When Sn on the Cr site (SnCr) (site 1 of 2) in trigonal WMo$_2$CrN$_4$ in P3m1 (25% Sn-doped) is calculated with PBEsol, the density of states N(E) averaged over approximately E$_F$ ± 0.4 eV is 0.456 states/eV per atom and the DOS spin polarization near E$_F$ is 5.27 %.

We ran HSE06 on tetragonal Pt$_5$AlSn in P4/mmm and found that its density of states N(E) averaged over approximately E$_F$ ± 0.4 eV is 0.357 states/eV per atom.

We ran LDA on monoclinic HfZrTiPtAu$_2$Al$_3$ in Pm and found that its density of states N(E) averaged over approximately E$_F$ ± 0.4 eV is 0.513 states/eV per atom.

When hexagonal BaPd$_6$Si$_4$ in P-6m2 is calculated with PBEsol, the density of states N(E) averaged over approximately E$_F$ ± 0.4 eV is 0.418 states/eV per atom.

We ran SOGGA on orthorhombic Pd$_6$TeS in Amm2 and found that its density of states N(E) averaged over approximately E$_F$ ± 0.4 eV is 0.635 states/eV per atom.

When Pd on the Ag site (PdAg) (next to 8 Ca) in monoclinic Ca$_6$IrAg$_5$ in C2/m (1-in-15 replacement) is calculated with LDA, the density of states N(E) averaged over approximately E$_F$ ± 0.4 eV is 0.540 states/eV per atom.

We ran HISS on Cr on the Ti site (CrTi) in Ti$_2$AlC MAX phase (1-in-16 replacement) and found that its density of states N(E) averaged over approximately E$_F$ ± 0.4 eV is 0.266 states/eV per atom.

We ran r2SCAN+SOC on Cd on the Cu site (CdCu) in rhombohedral LaCuO$_3$ (12.5% Cd-doped) and found that its density of states N(E) averaged over approximately E$_F$ ± 0.4 eV is 0.237 states/eV per atom.

When a neutral vacancy on the Ti sublattice (VTi) (site 2 of 3) in monoclinic ZrTi$_3$Pt$_4$Si$_4$ in Pm (periodic cell with 24 atoms) is calculated with PBEsol, the density of states N(E) averaged over approximately E$_F$ ± 0.4 eV is 0.552 states/eV per atom.

We ran BEEF-vdW on Pb on the Ti site (PbTi) in tetragonal TiAl$_3$N$_4$ in I4/mmm (12.5% Pb-doped) and found that its density of states N(E) averaged over approximately E$_F$ ± 0.4 eV is 0.309 states/eV per atom.

When orthorhombic Sc$_2$Zn$_3$Si in Fmmm is calculated with vdW-DF2, the density of states N(E) averaged over approximately E$_F$ ± 0.4 eV is 0.580 states/eV per atom.

We ran SOGGA11 on tetragonal Ti$_2$NbMo$_5$ in I4/mmm and found that its density of states N(E) averaged over approximately E$_F$ ± 0.4 eV is 0.988 states/eV per atom.